First-principles data

Q: What does r²SCAN give for gold [Fm-3m] (in shear on (111) along [-1-12], other stresses relaxed) (remark: past the first instability in r2SCAN)?
A: The distance between the Au-Au neighbours that the load stretches most (at 10.5% shear strain) is 3.032 Å, the distance between the Au-Au neighbours that the load stretches most (at 12.2% shear strain) is 3.060 Å, the distance between the Au-Au neighbours that the load stretches most (at 14% shear strain) is 3.089 Å, the distance between the Au-Au neighbours that the load stretches most (at 15.7% shear strain) is 3.115 Å, the distance between the Au-Au neighbours that the load stretches most (at 17.5% shear strain) is 3.146 Å and the distance between the Au-Au neighbours that the load stretches most (at 21% shear strain) is 3.206 Å.